Calculated properties

r²SCAN run on silicon-containing Σ = 3 (112)[1-10] symmetrical tilt boundary in face-centred cubic Rh, substituting for Rh, 1.41 solute atoms per nm² finished: shortest Si-Rh contact = 2.51 Å, Q_Bader of solute Si = 0.74 e, increase in normal expansion over the pure, solute-free grain boundary = -0.03 Å